First-principles data

bare Ru(0001), surface Ru atom (bonded to 9 Ru, and to N of the adsorbate; 0.1 Å above the adsorbate-free surface's top heavy atom; one of 4 alike) beside intact adsorbed W(NtBu)2(NMe2)2, coverage 0.63 per nm² by r²SCAN ΔSCF on r²SCAN+rVV10 geometries (remark: its lab check passed, but had no case like this; partly dissociated, with a bond stretched by over 18%; at best metastable, as a reacted form is lower) -> Ru 3d5/2 BE (vs. EF, one-point calibration to experiment) 279.76 eV, Ru 3d5/2 CLS relative to the substrate component -0.23 eV, Ru 3d5/2 initial-state shift vs. the substrate line -0.16 eV, ΔBE_final(Ru 3d5/2) vs. substrate peak -0.07 eV
fully NH-covered TiN(111), with NH on the N sites that continue the bulk lattice, Ru atom (bonded to 4 O) of intact adsorbed RuO4, coverage 1.08 per nm² by PBEsol ΔSCF on r²SCAN+rVV10 geometries (remark: its lab check passed, but had no case like this; an idealized termination; its calibration, in a metal, may not carry over; a bond of the surface opens; less sure for a transition metal in a compound) -> Ru 3d5/2 BE (vs. EF, one-point calibration to experiment) 282.52 eV
(2×1)-reconstructed Ge(100) surface with one Ge–OH and one Ge–H per dimer, all Ge–OH on the same side of the row, Ru atom (in HO4Ru; bonded to 4 O) of reacted RuO4 (turned into HO4Ru (with H from the slab, on Ge)), coverage 0.78 per nm² by r²SCAN ΔSCF on r²SCAN+rVV10 geometries (remark: its lab check passed, but had no case like this; its calibration, in a metal, may not carry over; other products may be lower; less sure, as electrons probably drifted into a level that the hole pulls down; less sure for a transition metal in a compound) -> binding energy Eb of the ruthenium 3d5/2 level with respect to the vacuum level of the surface without adsorbates (calibrated to one measured line) 287.23 eV
bare CoSi2(111), ending in a Si-Co-Si trilayer, Ru atom (bonded to 4 O, and to Co of the surface) of intact adsorbed RuO4, coverage 0.91 per nm² by r²SCAN ΔSCF on r²SCAN+rVV10 geometries (remark: its lab check passed, but had no case like this; partly dissociated, with a bond stretched by over 18%; may be in another magnetic state; its calibration, in a metal, may not carry over; at best metastable, as a reacted form is lower; a bond of the surface opens; less sure for a transition metal in a compound) -> Ru 3d5/2 BE (vs. EF, one-point calibration to experiment) 280.04 eV